First-principles data

## amorphous InGaZnO4 of low density (5.53 g/cm³), O atom (bonded to 2 In and 1 Zn; 3.60 Å from the defect) at an O vacancy holding two H (charge 0; as two H on metals; the missing O was bonded to 2 In and 1 Zn; nearest metals In at 2.0 Å, Zn at 2.1 Å, In at 2.1 Å, Zn at 3.6 Å and Zn at 3.6 Å)
LAK on r2SCAN geometries results
remark: such values missed their lab check; a learned potential made the glass
¹⁷O NMR quadrupolar coupling parameter C_Q: 4.85 MHz